DFT results

optB88-vdW//rev-vdW-DF2 run on the reaction MoO2Cl2* + SiH3* → MoO2Cl* + SiH3Cl* on Mo(321) (remark: this method puts whole depositions too far uphill) finished: ΔE_rxn (species adsorbed separately) = 1.12 eV
r2SCAN+rVV10//rev-vdW-DF2 run on *H₂O → *OH + *H over Ru(0001) (remark: not checked against measurements) finished: ΔE_rxn (species adsorbed separately) = -0.62 eV